Simulation summary

Calculations on rhombohedral Nb2Os3Co (space group R-3m) with MS-PBEl yield a density of states within about 0.2 eV of the Fermi level of 0.964 states/eV per atom. Calculations on rhombohedral Zr4MoN5 (space group R-3m) with HSE06 yield a density of states within about 0.2 eV of the Fermi level of 0.293 states/eV per atom. Calculations on trigonal Fe3CoPdNi (space group P3m1) with PBEsol yield a density of states within about 0.2 eV of the Fermi level of 0.781 states/eV per atom, a spin polarisation near the Fermi level of -57.55 %, a largest spin moment on one atom of 2.667 μB, a magnetocrystalline anisotropy (positive for an easy axis) of 0.007 meV/atom, a magnetocrystalline anisotropy per volume (positive for an easy axis) of 0.101 MJ/m³ and an orbital moment of the most magnetic element of 0.054 μB. With LDA, we obtain for cubic ZrRuMnAl (space group F-43m) (-0.8% uniaxial strain along [001]) a density of states within about 0.2 eV of the Fermi level of 1.086 states/eV per atom, a mean Fermi velocity of 1.888 10⁵ m/s, a spin polarisation near the Fermi level of -82.38 %, a largest spin moment on one atom of 1.694 μB, an energy relative to the unstrained cell of 0.594 meV/atom and a uniaxial stress, positive in tension of -1.599 GPa.